Calculated properties

Ba2Zn2Ge [C2/m, monoclinic] was studied in r2SCAN, where its single-crystal elastic constant C11 equals 56.6 GPa, its single-crystal elastic constant C12 equals 16.4 GPa, its single-crystal elastic constant C13 equals 19.1 GPa, its single-crystal elastic constant C22 equals 64.4 GPa, its single-crystal elastic constant C23 equals 16.3 GPa and its single-crystal elastic constant C33 equals 46.5 GPa.